DFT results

At the G0W0 with the Bethe-Salpeter equation (from r²SCAN) level, CaGe(PO4)2 (C2/c) shows a G0W0-BSE energy of the first direct exciton of 7.04 eV and a theoretical E_b of the optical-gap exciton of 1.13 eV.